Compound	Space group	Case	Functional	Remark	Quadrupole coupling eQVzz/h of ²⁷Al [MHz]	Net spin on the atom (in its Voronoi cell) [electrons]
alpha-Al2O3	R-3c	Ge on Al's site, charge -2, spin 1/2, about C3 symmetry, nucleus: Al with 6 O at 1.78 to 2.00 Å, 4.04 Å from the atom with the most spin, mean of 3 alike	DD-PBE0 on HSE06 geometries	this charge is never the stable one	-6.53	0.001